Calculations on a neutral Y vacancy (V_Y) in yttrium nickelate in R-3c (supercell of 40 atoms) with DFT (PBEsol) yield a density of states within about 0.4 eV of the Fermi energy of 0.399 states/eV per atom, a total spin moment m_s of the cell of 1.642 μ_B and a maximum spin magnetic moment on a single atom of 0.170 μ_B.
With HSE06 hybrid DFT, we obtain for TiV5Co5Ir in Cm a density of states within about 0.4 eV of the Fermi energy of 0.295 states/eV per atom, a spin polarisation of the electronic states near the Fermi level of 62.78 % and a maximum spin magnetic moment on a single atom of 1.802 μ_B.
With DFT-LDA, we obtain for anti-NiAs-type rhodium monoboride a density of states within about 0.4 eV of the Fermi energy of 0.133 states/eV per atom.
With DFT (PBEsol), we obtain for thallium hexafluorogermanate in Fm-3m a theoretical largest E_g near the Fermi energy of 4.607 eV and a theoretical energy gap between occupied and unoccupied states of 4.607 eV.
With DFT (PBEsol), we obtain for Ru substituting for Hf in rock-salt HfC in Fm-3m (1 in 16) an energy of substitution of 4.27 eV.
With DFT (PBEsol), we obtain for Ta-site Mo (Mo_Ta) (3-fold site) in Ta3AlC2 MAX phase (1 out of 24) an energy of substitution of 0.80 eV.
Calculations on K3TiCl6 in R-3 with r2SCAN+D3(BJ)-ATM yield a net spin moment of 0.10 Bohr magnetons per atom.
With r2SCAN meta-GGA, we obtain for a neutral F vacancy (next to 1 Cl and 5 Cs) in Cs2BrClF2 in I4mm (30-atom cell) an average outward displacement of the defect's nearest neighbors of -0.063 Å and a maximum host-atom displacement of 1.198 Å.
Calculations on Te-site Cl (Cl_Te) (site 3 of 3) in Pb6SeTe5 in Pmmm (1 out of 10) with r2SCAN meta-GGA yield an a-axis lattice constant of 4.595 Å, a cell length b of 6.467 Å, a c-axis lattice parameter of 13.66 Å, a mean dopant-site bond length (CN = 6) of 3.308 Å and a change in cell volume per atom of -0.495 %.
Calculations on a neutral Ni-on-Au antisite in Ni3AuC in Pm-3m (35-atom cell, from the pure elements) with GAM (remark: doubtful: it includes the strain energy of another functional's geometry) yield a ΔE_f of 0.10 eV.
With PBEsol+DMFT, we obtain for iron(III) niobate in C2/m (remark: not the ground state) a largest screened d-shell local moment in the paramagnetic phase of 4.692 μ_B and a maximum equal-time d-shell moment of 4.722 μ_B.
With r2SCAN meta-GGA, we obtain for Sn-site Pb (Pb_Sn) in Ag2MnSnS4 in I-42m (1 out of 4) a density of states within about 0.4 eV of the Fermi energy of 0.144 states/eV per atom, a spin polarisation of the electronic states near the Fermi level of 54.27 %, a total spin moment m_s of the cell of 19.84 μ_B and a maximum spin magnetic moment on a single atom of 4.344 μ_B.